First-principles data

Bi2O2Te (I4/mmm), [110] axis strained by +1%, remaining dimensions unchanged by hybrid DFT (HSE06) => average nearest-neighbor distance ⟨dNN⟩ 2.555 Å, distance from oxygen to the closest atom in its first coordination shell 2.337 Å, largest O–ligand distance in the first coordination shell 2.337 Å
RbNaLiNiO2 (I-4m2), on the lattice of KNaLiNiO2 by DFT (PBEsol) => average nearest-neighbor distance ⟨dNN⟩ 2.093 Å, average nearest-neighbor distance at the 22-coordinate Rb site 3.261 Å
C22H32Se4 (P-1), keeping the C22H32S4 lattice by r2SCAN+D3(BJ) => average nearest-neighbor distance ⟨dNN⟩ 1.186 Å, average nearest-neighbor distance at the 2-coordinate Se site 1.888 Å
Cr2Fe5Pd3 (P2/m), +3.38% [001]/[010] shear strain by DFT (r2SCAN) (remark: doubtful: the cells may be in different spin or electronic states, so their differences needn't come from the stated change) => average nearest-neighbor distance ⟨dNN⟩ 2.573 Å, distance from chromium to the closest atom in its first coordination shell 2.509 Å, largest Cr–ligand distance in the first coordination shell 2.751 Å
wurtzite ZnPo, biaxially strained by +3% in the (0001) plane, cell otherwise fixed by DFT (r2SCAN) => average nearest-neighbor distance ⟨dNN⟩ 2.776 Å, distance from zinc to the closest atom in its first coordination shell 2.776 Å, largest Zn–ligand distance in the first coordination shell 2.801 Å
CuGe2O5 (P-1), keeping the CdGe2O5 lattice by DFT (r2SCAN) => average nearest-neighbor distance ⟨dNN⟩ 1.823 Å, average nearest-neighbor distance at the 8-coordinate Cu site 2.469 Å
θ-TaN (P-6m2), +6.75% shear strain between [1-100] and [11-20] by DFT (r2SCAN) => average nearest-neighbor distance ⟨dNN⟩ 2.194 Å, distance from tantalum to the closest atom in its first coordination shell 2.194 Å, largest Ta–ligand distance in the first coordination shell 2.260 Å
Cd6Cu (R-3), keeping the Ag6Cu lattice by DFT (r2SCAN) => average nearest-neighbor distance ⟨dNN⟩ 2.766 Å, average nearest-neighbor distance at the 12-coordinate Cd site 2.863 Å
TiTa2NbS8 (P2/m), +5.4% [100]/[001] shear strain by r2SCAN+D3(BJ) => average nearest-neighbor distance ⟨dNN⟩ 2.446 Å, distance from niobium to the closest atom in its first coordination shell 2.475 Å, largest Nb–ligand distance in the first coordination shell 2.477 Å
KFeF6 (R-3), keeping the KOsF6 lattice by DFT (PBEsol) => average nearest-neighbor distance ⟨dNN⟩ 1.914 Å, average nearest-neighbor distance at the 6-coordinate Fe site 1.773 Å
Ba6Pt5O15 (R32), keeping the Ba6Ni5O15 lattice by DFT (r2SCAN) => average nearest-neighbor distance ⟨dNN⟩ 2.101 Å, average nearest-neighbor distance at the 6-coordinate Pt site 2.059 Å
Rb2SrSn2Se4 (C2/m), keeping the Rb2SrSn2S4 lattice by hybrid DFT (HSE06) => average nearest-neighbor distance ⟨dNN⟩ 2.845 Å, average Se-site bond length (first coordination sphere) 2.890 Å
Ta4MoRuC2N4 (Cm), biaxially strained by +1.5% in the (001) plane, cell otherwise fixed by DFT (r2SCAN) => average nearest-neighbor distance ⟨dNN⟩ 2.054 Å, distance from ruthenium to the closest atom in its first coordination shell 2.055 Å, largest Ru–ligand distance in the first coordination shell 2.617 Å
Ca2CuInO3S (P4/nmm), keeping the Sr2CuInO3S lattice by hybrid DFT (HSE06) => average nearest-neighbor distance ⟨dNN⟩ 2.251 Å, average Ca-site bond length (first coordination sphere) 2.427 Å
TaV2Mo3 (I4/mmm), on the lattice of TaNb2Mo3 by DFT (r2SCAN) => average nearest-neighbor distance ⟨dNN⟩ 2.776 Å, average nearest-neighbor distance at the 8-coordinate V site 2.780 Å
hexagonal Mg2Ni (P6222), +0.75% [11-20]/[1-100] shear strain by DFT (r2SCAN) => average nearest-neighbor distance ⟨dNN⟩ 2.617 Å, distance from magnesium to the closest atom in its first coordination shell 2.624 Å, largest Mg–ligand distance in the first coordination shell 3.363 Å
MgCd2Sc6Al3 (C2/m), on the lattice of MgCd2Sc6In3 by DFT (r2SCAN) => average nearest-neighbor distance ⟨dNN⟩ 3.035 Å, average Al-site bond length (first coordination sphere) 3.225 Å
CaScSb2 (I4/mmm), biaxially strained by +3.6% in the (001) plane, cell otherwise fixed by DFT (r2SCAN) => average nearest-neighbor distance ⟨dNN⟩ 3.100 Å, distance from scandium to the closest atom in its first coordination shell 2.909 Å, largest Sc–ligand distance in the first coordination shell 3.309 Å
rock-salt RbF (Fm-3m), +2% uniaxial strain along [001], other dimensions held by DFT (PBEsol) => average nearest-neighbor distance ⟨dNN⟩ 2.805 Å, distance from rubidium to the closest atom in its first coordination shell 2.805 Å, largest Rb–ligand distance in the first coordination shell 2.861 Å
Mo4RhPt (F-43m) by DFT (r2SCAN) => average nearest-neighbor distance ⟨dNN⟩ 2.701 Å, lattice parameter a 7.230 Å, average nearest-neighbor distance at the 6-coordinate Mo site 2.556 Å
Ga2AlP2As (I4/mmm), keeping the In2AlP2As lattice by DFT (PBEsol) => average nearest-neighbor distance ⟨dNN⟩ 2.652 Å, average nearest-neighbor distance at the 6-coordinate Ga site 2.708 Å
V6AlGa (P-4m2), biaxially strained by -1.5% in the (001) plane, cell otherwise fixed by DFT (PBEsol) => average nearest-neighbor distance ⟨dNN⟩ 2.397 Å, distance from vanadium to the closest atom in its first coordination shell 2.301 Å, largest V–ligand distance in the first coordination shell 2.891 Å
LaAu2ZnGe (P4/nmm), keeping the LaAu2ZnSn lattice by DFT (r2SCAN) => average nearest-neighbor distance ⟨dNN⟩ 2.754 Å, average nearest-neighbor distance at the 5-coordinate Ge site 2.724 Å
CaMn2Sb2 (P-3m1), +3% biaxial strain in the (0001) plane, other dimensions held by DFT (PBEsol) (remark: not the ground state) => average nearest-neighbor distance ⟨dNN⟩ 2.743 Å, distance from calcium to the closest atom in its first coordination shell 3.186 Å, largest Ca–ligand distance in the first coordination shell 3.186 Å